Simulation summary

compound  space group  system  functional  remark  result
MoO₆W  Amm2  -  r²SCAN  signs depend on the cell's orientation  ionic contribution to the Pockels coefficient r33 -1.80 pm/V; ionic contribution to the Pockels coefficient r51 1.14 pm/V; ionic contribution to the Pockels coefficient r23 -0.99 pm/V; ionic contribution to the Pockels coefficient r42 -0.95 pm/V; ionic contribution to the Pockels coefficient r13 -0.36 pm/V
La₂Ni₃Si₂  P2₁/c  Ni 2p XPS peak, reference: NiAl, in space group 221  r²SCAN  -  core-level binding energy referenced to the Fermi level 852.67 eV; XPS chemical shift -0.13 eV; initial-state shift -0.07 eV; relaxation contribution to the binding energy shift -0.06 eV